Q: What does PBE give for a (010)-oriented surface of Ge2SiN4 (P21/m) (thickness t = 6.1 Å)?
A: The ionisation energy is 6.15 eV.

Task: estimate the r2SCAN result for ZrTaVSi6 (P2).
Answer: D_calc 6.245 g/cm3, mean nearest-neighbor separation 2.540 Å, a 4.750 Å, lattice constant b 6.578 Å, cell parameter along the c axis 4.798 Å and lattice angle β of the conventional cell 119.3 °

Task: estimate the PBEsol result for a (110)-oriented surface of fergusonite yttrium orthoniobate (C2/c) (thickness t = 9.5 Å).
Answer: surface energy σ 1.14 J/m^2

Q: What does PBE give for Pb replacing Hf (PbHf) in ordered Hf0.25Zr0.25Ti0.5N (I4/mmm) (1/4 substitution)?
A: The density of states within about 0.4 eV of the Fermi energy is 0.395 states/eV per atom.

Q: What does HSEsol give for the (110) surface of zinc-blende ZnSe (F-43m) (10.0 Å film)?
A: The ionisation energy is 6.36 eV.
Experimentally, it has an ionisation energy of 6.82 eV ((110) face, photothreshold).

Q: What does PBE give for the (0001) surface of GaInO3 (R-3) (18.8 Å film)?
A: The ionisation energy is 6.28 eV.

Q: What does LDA give for a two-dimensional crystal of Ti2S2Se (P-3m1) (1 ML)?
A: The E_vac − EF is 4.94 eV.

Task: estimate the LDA result for ordered PbSnSe0.5S1.5 (Fmm2).
Answer: mean Se–neighbor distance (6 nearest neighbors) 2.939 Å